crystal & space group & case & method & remark & smallest-magnitude principal value of the ¹³⁹La hyperfine tensor [MHz] & middle eigenvalue of the ¹³⁹La hyperfine interaction tensor (ordered by absolute value) [MHz] & principal ¹³⁹La hyperfine coupling of largest magnitude [MHz] \\
\hline
hexagonal La2O3 & P-3m1 & interstitial H next to interstitial O, charge 0, spin 1/2, about Cs symmetry, nucleus: La with 7 O at 2.32 to 2.68 Å, 2.32 Å from the atom with the most spin & DFT-HSE06 & this charge is never the stable one; the isotropic part lacks core polarization & 147 & 147 & 209 \\
monoclinic ZrO2 & - & La_Zr center, charge +1, spin 1, about C1 symmetry, nucleus: La with 7 O at 2.32 to 2.42 Å, part of the defect, 2.35 Å from the atom with the most spin & DFT-HSE06 & a lower, rearranged state exists; the isotropic part lacks core polarization & 56.9 & 90.6 & 119 \\